Calculated properties

We ran r2SCAN+D3(BJ) on HgLi2SSe3Si in Cm (remark: doubtful) and found that its hole mass (harmonic mean over directions) is 1.065 m_e.
When C4H10N12O8 in C2/c (at 1.5 GPa) is calculated with rVV10 (remark: doubtful: the k-points may have missed a band edge, or a crossing of bands), the hole mass (harmonic mean over directions) is 2.132 m_e.
We ran mBJ on 15R-CSi in R3m and found that its hole mass (harmonic mean over directions) is 0.617 m_e. When CSi (phase not stated) is measured, the hole mass is 1 m_e (mean value).
When Cl3InK in R3 is calculated with LDA, the hole mass (harmonic mean over directions) is 1.234 m_e.
When F6GeLiRb in P312 is calculated with HSE06 (remark: doubtful), the hole mass (harmonic mean over directions) is 8.541 m_e.
We ran vdW-DF-cx on InS3Sn in C2/m (on the lattice of InGeS3) and found that its hole mass (harmonic mean over directions) is 0.623 m_e.
We ran GLLB-SC on CdHgMgSe3 in P3m1 (on the lattice of MgHgCdS3) and found that its hole mass (harmonic mean over directions) is 0.320 m_e.
We ran vdW-DF-cx on AlCs3F6 in I4/mmm and found that its hole mass (harmonic mean over directions) is 3.760 m_e.
When BaO6SrZr2 in Amm2 (+2% biaxial strain in the (100) plane, other dimensions held) is calculated with PBEsol (remark: doubtful: the result may have an error that comes from the set-up or the analysis), the hole mass (harmonic mean over directions) is 1.437 m_e.
We ran rMS-RPBEl on BaP3 in P21/c (remark: doubtful) and found that its hole mass (harmonic mean over directions) is 0.878 m_e.
We ran rev-vdW-DF2 on Br3ClH2Sc2 in P3m1 and found that its hole mass (harmonic mean over directions) is 2.150 m_e.
We ran WC on BaGa2GeO6 in R3 (R3 order with 33% unlike pairs) and found that its hole mass (harmonic mean over directions) is 1.496 m_e.
When CaNbNO2 in I4/mcm is calculated with LDA, the hole mass (harmonic mean over directions) is 0.392 m_e.
We ran LDA on C10H9BrClNO2 in P2_1 (at 4 GPa) (remark: doubtful) and found that its hole mass (harmonic mean over directions) is 3.089 m_e.
When CMgN2 in R-3m (-3% uniaxial strain along [0001], other dimensions held) is calculated with TM, the hole mass (harmonic mean over directions) is 1.126 m_e, the energy relative to the unstrained cell is 13.16 meV/atom and the uniaxial stress, positive in tension is -12.86 GPa.
When Mg3MoN4 in Pmn21 (+1.5% biaxial strain in the (010) plane) is calculated with r2SCAN (remark: doubtful), the hole mass (harmonic mean over directions) is 1.748 m_e.
When Al8AsN7 in Fmm2 is calculated with PBEsol (remark: doubtful), the hole mass (harmonic mean over directions) is 0.652 m_e.
We ran PBEsol on Cd5SnS5Se in Cm (on the lattice of Cd5ZnS5Se) (remark: doubtful) and found that its hole mass (harmonic mean over directions) is 1.636 m_e.
We ran rev-vdW-DF2 on Ge3Se2SnTe2 in R3m (-1.5% uniaxial strain along [1-100]) (remark: doubtful: the gap is so narrow that the bands may be inverted) and found that its hole mass (harmonic mean over directions) is 0.186 m_e.
We ran r2SCAN on Ba4BiPSe in I4mm and found that its hole mass (harmonic mean over directions) is 0.656 m_e.
We ran LDA on ClHSTi in R3m (+1.6% biaxial strain in the (0001) plane, other dimensions held) and found that its hole mass (harmonic mean over directions) is 1.391 m_e, its energy relative to the unstrained cell is 5.370 meV/atom and its mean in-plane stress, positive in tension is 3.935 GPa.
When LaMgO4Sc in Aem2 (on the lattice of MgLaLuO4) is calculated with PBEsol (remark: doubtful), the hole mass (harmonic mean over directions) is 3.276 m_e.
When AuGaS2 in P4_2/m is calculated with PBEsol (remark: doubtful), the hole mass (harmonic mean over directions) is 0.926 m_e.
When Mg5S4SeTeZn in Pm is calculated with PBEsol, the hole mass (harmonic mean over directions) is 0.515 m_e.